Calculated properties

compound  space group  case  functional  remark  result
SiOCH, modeled as methylated amorphous SiO$_2$ with 2.8 Si-CH$_3$ and 1.4 OH per nm²  -  pyridine adsorbed, cell footprint 1.45 nm²  transition-state theory on ωB97M-V//r2SCAN+rVV10  not checked against measurements; one patch of a glass that a learned potential made; the slab may have a lower form  Arrhenius desorption activation energy of the intact molecule at 250 °C 0.72 eV; log10(k$_{des}$/s⁻¹) for molecular desorption at 150 °C 8.0; log10(k$_{des}$/s⁻¹) for molecular desorption at 250 °C 9.6; log10(k$_{des}$/s⁻¹) for molecular desorption at 350 °C 10.7; log10(k$_{des}$/s⁻¹) for molecular desorption at 450 °C 11.5
the reaction RhCp(CO)2* + O* → Rh(cyclo[CCHCHCHCH])(CO)2* + OH* on Rh(111)  -  -  harmonic transition-state theory on r2SCAN+rVV10//rev-vdW-DF2  the same calculation in rev-vdW-DF2 missed its lab check on barriers; a ligand is bound by another atom than usual; the slab's lower magnetic state isn't used  log10 of the reverse reaction rate per site in s⁻¹ at unit coverages and 300 °C -2.5
Ca-deficient perovskite CaTiO$_3$ with 1 Ca-site vacancy and 2 Ca-site La per 8 f.u.  -  lowest arrangement found, stress-free, space group Pmm2, pseudocubic axes a ≤ b ≤ c  r2SCAN+rVV10  not checked against measurements; the perovskite cell's tilts and polarity may come from its cation order  mean interoctahedral B–X–B bond angle 156.1 °
β-Si$_3$N$_4$(0001) with surface group densities of 6.0 nm⁻² for NH$_2$ and 6.0 nm⁻² for NH  -  etch step (*N)2HfF2 + HF(g) → (*N)HfF3 + *NH (HF breaking the Hf-N back bond; once the site has reacted with 1 HF; Hf in place of the reacting Si atom; the site also has a dative bond to *NH; the site also has a dative bond to *NH2), computational cell spanning 1.50 nm² in the surface plane  r2SCAN+rVV10  -  pre-reaction highest occupied energy level of the slab with respect to vacuum -4.73 eV; vacuum-referenced lowest unoccupied eigenvalue of the slab prior to the step -0.75 eV
polar orthorhombic (Pca21) Hf0.5Zr0.5O2 with Gd on 6.25% of the cation sites and F on 3.12% of the anion sites  -  stress-free, one quasi-random Hf15Zr15Gd2O62F2 cell  r2SCAN+rVV10  not checked against measurements  lattice parameter a 5.274 angstrom; unit-cell dimension along the b axis 5.063 angstrom; cell length c 5.093 angstrom
gaseous BH2(OEt)  -  name: ethoxyborane  B2GP-PLYP-D3(BJ)//ωB97X-D3(BJ)  not checked against measurements  vertical IE 11.30 eV; adiabatic ionisation potential (AIP) 10.19 eV
a-InGaZnO$_4$ with 6.9 OH/nm²  -  reaction O-H* + O-SiMe2(NMe2)* → (O)2SiMe2* + HNMe2 (later ligand exchange; following O-H* + SiMe2(NMe2)2 → O-SiMe2(NMe2)* + HNMe2; the grafted Si is bonded to one O of the surface), cell cross-section 1.16 nm² parallel to the surface  r2SCAN+rVV10  this method missed its lab check on barriers; a higher saddle may lie on the way; may be largely strain; one patch of a glass that a learned potential made; the saddle covers only part of the step  forward activation energy 1.15 eV
hcp Ru(0001) / ~20 Å melt-quenched TaN / hcp Ru(0001) junction  -  lowest-energy of 3 small samples, layers listed bottom to top, close-packed rows parallel  r²SCAN  a learned potential made the glass  mean Bader partial charge of N in the interlayer -1.67 e; mean Bader partial charge of Ta in the interlayer 1.74 e
β-Ga$_2$O$_3$  C2/m  As dopant on a Ga site ($\mathrm{As_{Ga}}$), octahedral Ga site, neutral charge state, defect concentration 1 × 10²⁰ cm⁻³  HSE06 (partly with r2SCAN force constants) + T-matrix and Boltzmann transport  the same calculation in r2SCAN missed its lab check; the longest shear waves are probably too slow  mean phonon-defect scattering rate τ⁻¹ at 1 THz from the force-constant perturbation V$_K$ alone 0.13 ns⁻¹
gaseous AlCl2(hfac)  -  name: dichloro(hexafluoroacetylacetonato)aluminium  ωB97X-D3(BJ)  -  ZPE 1.978 eV
bilayer of WSSe (S-W-Se from the bottom) on MoSe2 midway between AbA BcB and AbA CaC stacking  -  atomic planes listed from the bottom, A/B/C for anions, layers strained to share one in-plane unit cell  rev-vdW-DF2 in Quantum ESPRESSO on VASP's geometries  not checked against measurements; sensitive to the choice of valence shells  energy relative to AbA BcB stacking 17.80 meV per unit cell
Ag_Co defect 0.2 Å beneath the Al/Co-terminated (110) surface of CoAl  -  -  RPBE on rescaled rev-vdW-DF2 geometries  the same calculation in rev-vdW-DF2 missed its lab check on pure metals  substitution energy of Ag for Co relative to solid Ag and ferromagnetic bulk Co 0.06 eV; energy of segregation from the corresponding site 4.1 Å deep to this site (negative if favorable) -1.91 eV
Cl-terminated Si(100)-(2×1) (one Cl per dimer atom)  -  O atom (in C2H4O; bonded to C, and to Si of the surface) of reacted MeCHO (inserted into a surface Si-Si bond), at a coverage of 0.85/nm²  HSE06 ΔSCF on r2SCAN+rVV10 geometries  not checked against measurements; other products may be lower  core-level O 1s binding-energy shift (relative to O bonded to C in gaseous MeCHO) -1.28 eV
SiHOH* dissociation into OH* and SiH* on Ru(10-11)  -  -  rev-vdW-DF2  this method missed its lab check  activation energy from the adsorbed reactant 0.71 eV
gas-phase reaction SbH2(SH) → SbH2 + SH  -  -  a collision-limit estimate on PBE0-D3(BJ)  not checked against measurements  maximum possible log10 k∞ at 200 °C, k∞ in s⁻¹ -10.6; maximum possible log10 k∞ at 300 °C, k∞ in s⁻¹ -5.8; maximum possible log10 k∞ at 400 °C, k∞ in s⁻¹ -2.5
amorphous indium gallium zinc oxide with an atomic ratio of In:Ga:Zn = 4:1:1  -  In atom (bonded to 4 O at 1.99 to 2.06 Å), sample 2, generated by quenching, no defect introduced  HSE06 on r2SCAN geometries  such values missed their lab check, which had only other elements; a learned potential made the glass  C_Q (e²qQ/h) of ¹¹⁵In -135 MHz